V6Bi3Sb [R3m]; rev-vdW-DF2 (remark: doubtful: it includes the strain energy of another functional's geometry); V3Sb2–V3Bi2 mixing energy (R-3m endmembers as reference) 13.06 meV per atom
Bi1 Sb1 V3 [R-3m, rhombohedral]; MS2 (remark: doubtful: it includes the strain energy of another functional's geometry); V3Sb2–V3Bi2 mixing energy (R-3m endmembers as reference) 22.05 meV per atom